SnGeSi2O8 in C2, +2.4% biaxial strain in the (100) plane; PBE; energy relative to the unstrained cell: 1.567 meV/atom; mean in-plane stress, positive in tension: 0.903 GPa
As3 Ga5 N2 in C2, -3% biaxial strain in the (100) plane; PBEsol; energy relative to the unstrained cell: 17.69 meV/atom; mean in-plane stress, positive in tension: -5.615 GPa
rutile TiO₂ in P4₂/mnm, +0.75% biaxial strain in the (001) plane; MACE-MPA-0 (machine-learned potential); energy relative to the unstrained cell: 1.205 meV/atom; mean in-plane stress, positive in tension: 2.383 GPa
scandium telluride ScTe in P6₃/mmc, +3% uniaxial strain along [0001]; r2SCAN; energy relative to the unstrained cell: 3.828 meV/atom; uniaxial stress, positive in tension: 1.690 GPa
ordered W₀.₅Mo₀.₅STe in P-6m2, -0.8% biaxial strain in the (10-10) plane; rev-vdW-DF2; energy relative to the unstrained cell: 0.787 meV/atom; mean in-plane stress, positive in tension: -0.791 GPa
wurtzite GaN, +1.5% biaxial strain in the (11-20) plane; MACE-MPA-0+D3(BJ) (machine-learned potential); energy relative to the unstrained cell: 5.615 meV/atom; mean in-plane stress, positive in tension: 5.217 GPa
ordered Ga₀.₅Al₀.₅N in P3m1, -2.4% biaxial strain in the (10-10) plane, other dimensions held; PBE; energy relative to the unstrained cell: 18.75 meV/atom; mean in-plane stress, positive in tension: -11.69 GPa
Mg14AlSb in P-6m2, -1.2% biaxial strain in the (10-10) plane; SevenNet-l3i5 (machine-learned potential); energy relative to the unstrained cell: 0.836 meV/atom; mean in-plane stress, positive in tension: -0.499 GPa